Calculated properties

HSEsol run on NiCu (Pnma), (100) surface plane, film 10.5 angstroms in thickness finished: D(E) averaged from about 0.2 eV below to about 0.2 eV above EF = 0.202 states/eV per atom, largest atomic spin magnetic moment = 0.994 μ_B
r2SCAN run on Zr₂Ta₂WC₅ (C2/m), (100) surface plane, film 18.4 angstroms in thickness finished: D(E) averaged from about 0.2 eV below to about 0.2 eV above EF = 0.271 states/eV per atom
HSE06 run on Au₂InSn, (100)-oriented film, t_film ≈ 8 Å, surface ∥ parent {11-20}_hex (remark: doubtful) finished: D(E) averaged from about 0.2 eV below to about 0.2 eV above EF = 0.380 states/eV per atom
rev-vdW-DF2 run on BaIr₂Sn₂ (P4/nmm) finished: D(E) averaged from about 0.2 eV below to about 0.2 eV above EF = 0.600 states/eV per atom
LDA run on Zr₂Co₂Sn (Cmmm) finished: D(E) averaged from about 0.2 eV below to about 0.2 eV above EF = 0.850 states/eV per atom
HSE06 run on Mn₂Ge (I4/mmm), (100) surface plane, film 8.8 angstroms in thickness finished: D(E) averaged from about 0.2 eV below to about 0.2 eV above EF = 0.363 states/eV per atom, spin polarisation near the Fermi level = -2.43 %
PBEsol run on ScZrP₂ (R3̄m), (112̄0) surface plane, film 9.2 angstroms in thickness finished: D(E) averaged from about 0.2 eV below to about 0.2 eV above EF = 0.328 states/eV per atom
HSE06 run on Hf₄AuS₈ (F4̄3m), (001) surface plane, film 15.6 angstroms in thickness finished: D(E) averaged from about 0.2 eV below to about 0.2 eV above EF = 0.263 states/eV per atom
HSE06 run on ordered InAs₀.₅Sb₀.₅ (P4/nmm), (100) surface plane, film 11.3 angstroms in thickness finished: D(E) averaged from about 0.2 eV below to about 0.2 eV above EF = 0.358 states/eV per atom
r2SCAN run on Sc3Ni2Ga (P4/mmm) finished: D(E) averaged from about 0.2 eV below to about 0.2 eV above EF = 0.609 states/eV per atom
LDA run on δ-NbNi₃ finished: D(E) averaged from about 0.2 eV below to about 0.2 eV above EF = 0.654 states/eV per atom
LDA run on MgPd₆Ga₈, (101̄1)-oriented film, slab thickness of about 12 Å, surface indexed in the ordered cell finished: D(E) averaged from about 0.2 eV below to about 0.2 eV above EF = 0.301 states/eV per atom
optB88-vdW run on Pt2Ni3 (I4/mmm), (110) surface, 7.6 Å film finished: D(E) averaged from about 0.2 eV below to about 0.2 eV above EF = 1.711 states/eV per atom, spin polarisation near the Fermi level = -55.69 %, largest atomic spin magnetic moment = 0.689 μ_B
r2SCAN+SOC run on Sc₄ZrAg₅ (P4/mmm) finished: D(E) averaged from about 0.2 eV below to about 0.2 eV above EF = 0.887 states/eV per atom
PBEsol run on BaNiGa₂ (R3̄m) finished: D(E) averaged from about 0.2 eV below to about 0.2 eV above EF = 0.742 states/eV per atom, mean Fermi velocity ⟨vF⟩ = 4.393 10⁵ m/s
PBEsol run on Ti₄C₃Bi (R3̄m), (112̄0) surface plane, film 4.7 angstroms in thickness finished: D(E) averaged from about 0.2 eV below to about 0.2 eV above EF = 0.610 states/eV per atom
HSE06 run on Ta₄Mn (I4/m), (110) surface plane, film 15.3 angstroms in thickness finished: D(E) averaged from about 0.2 eV below to about 0.2 eV above EF = 0.577 states/eV per atom
PBEsol run on NbW₈ (I4/mmm), (100) surface plane, film 19.0 angstroms in thickness finished: D(E) averaged from about 0.2 eV below to about 0.2 eV above EF = 0.601 states/eV per atom
optB88-vdW run on HfTiCu (P4/nmm), (001) surface, 10.6 Å film finished: D(E) averaged from about 0.2 eV below to about 0.2 eV above EF = 1.347 states/eV per atom
r2SCAN run on Ta4Au (Fmmm), (010) surface, 9.0 Å film finished: D(E) averaged from about 0.2 eV below to about 0.2 eV above EF = 0.801 states/eV per atom
SCAN+rVV10 run on MgCoGe (P4/nmm), (100) surface plane, film 17.3 angstroms in thickness finished: D(E) averaged from about 0.2 eV below to about 0.2 eV above EF = 0.661 states/eV per atom
HISS+SOC run on MgLaNiAl (Cmc2₁), (110) surface plane, film 7.9 angstroms in thickness finished: D(E) averaged from about 0.2 eV below to about 0.2 eV above EF = 0.501 states/eV per atom
vdW-DF3-opt1 run on YScIrZn (F4̄3m), (110) surface plane, film 4.7 angstroms in thickness finished: D(E) averaged from about 0.2 eV below to about 0.2 eV above EF = 1.095 states/eV per atom
r2SCAN run on SnTe₃ (P4/nmm), (110) surface plane, film 9.3 angstroms in thickness finished: D(E) averaged from about 0.2 eV below to about 0.2 eV above EF = 0.300 states/eV per atom
LDA run on Mg5In (Amm2), (100) surface, 9.7 Å film (remark: doubtful) finished: D(E) averaged from about 0.2 eV below to about 0.2 eV above EF = 0.442 states/eV per atom
HSE06 run on TiCo₂Al (Imm2), (100) surface plane, film 9.2 angstroms in thickness (remark: doubtful: a missing or small moment may come from starting with too little spin, or none) finished: D(E) averaged from about 0.2 eV below to about 0.2 eV above EF = 0.456 states/eV per atom
HSEsol run on Pt₃Pd₂ (I4/mmm), (110) surface plane, film 7.8 angstroms in thickness finished: D(E) averaged from about 0.2 eV below to about 0.2 eV above EF = 0.962 states/eV per atom
HSE06 run on V₄Pd (Fmmm), (010) surface plane, film 4.2 angstroms in thickness finished: D(E) averaged from about 0.2 eV below to about 0.2 eV above EF = 0.710 states/eV per atom
r2SCAN run on SrIrGe₃ (I4mm), (100) surface plane, film 6.7 angstroms in thickness finished: D(E) averaged from about 0.2 eV below to about 0.2 eV above EF = 0.533 states/eV per atom
N12 run on Ti₃Nb₂C₄ (C2/m), (001) surface plane, film 13.1 angstroms in thickness finished: D(E) averaged from about 0.2 eV below to about 0.2 eV above EF = 0.565 states/eV per atom
r2SCAN run on L10 FeNi, (110) surface plane, film 8.7 angstroms in thickness finished: D(E) averaged from about 0.2 eV below to about 0.2 eV above EF = 0.750 states/eV per atom, spin polarisation near the Fermi level = -61.19 %, largest atomic spin magnetic moment = 3.141 μ_B
HSE06 run on Hf₃Rh₂PdGaAl₂ (Amm2), (010) surface plane, film 12.4 angstroms in thickness finished: D(E) averaged from about 0.2 eV below to about 0.2 eV above EF = 0.441 states/eV per atom